thallium copper manganese chloride (Tl3CuMn2Cl9) (C2/m) by r²SCAN+U -> electron mass (normal to the ab plane) 0.43 m_e, electron mass (along b) 0.62 m_e, electron mass (along a) 5.7 m_e
lanthanum manganese selenide (La2Mn2Se5) (Ima2) by r²SCAN+rVV10 -> band centre from the valence band top (filled shells, Se 4p) -3.15 eV
MgIn2Ga9 (P4/mmm) by r2SCAN -> width of hyperbolic range 0.00 eV, mean interband ε2 from 800 to 2500 nm 84
rubidium gallium chloride (Rb5GaCl6) (C2/m) by r²SCAN+rVV10 -> distance to the next valence band 1.10 eV
rubidium lithium bismuth iodide (RbLi2BiI6) (R-3) by r²SCAN+rVV10 -> electrons per atom (filled shells, Rb 4p) 6.0, band centre from the valence band top (filled shells, Rb 4p) -10.01 eV, electrons per atom (filled shells, Bi 6s) 2.0, band centre from the valence band top (filled shells, Bi 6s) -9.88 eV, electrons per atom (filled shells, Bi 6p) 2.3, electrons per atom (filled shells, I 5p) 5.5
Cd2TeSe (P-4m2) by HSE06 -> calculated least direct gap 1.35 eV, calculated band gap with spin-orbit coupling 1.11 eV, calculated least direct gap with spin-orbit coupling 1.11 eV
C18H30N12NiO8S6 (P-1) by r²SCAN+rVV10 -> electrons per atom (filled shells, N 2p) 3.7, band centre from the valence band top (filled shells, N 2p) -6.45 eV, electrons per atom (filled shells, H 1s) 0.5, band centre from the valence band top (filled shells, H 1s) -7.53 eV, electrons per atom (filled shells, S 3p) 3.4, band centre from the valence band top (filled shells, S 3p) -2.93 eV
intermetallic Zr3Pt2In3 (P-62m) by r2SCAN -> bulk modulus 128 GPa
BaNi8P4 (I4/m) by r2SCAN -> volume 13 Å³ per atom
AcMgPuO6 (P312) by r²SCAN+U -> electrons per atom (filled shells, Pu 5f) 4.7, band centre from the valence band top (filled shells, Pu 5f) -1.98 eV, electrons per atom (filled shells, O 2p) 4.6, band centre from the valence band top (filled shells, O 2p) -2.11 eV
Mg5RhPt4 (P4/mmm) by r2SCAN -> mean Bader charge (Mg) 1.62 e, mean Bader charge (Rh) -1.56 e, mean Bader charge (Pt) -1.63 e
C8H6BCl2N (P-1) by HSE06 -> calculated least direct gap 3.79 eV, calculated band gap with spin-orbit coupling 3.79 eV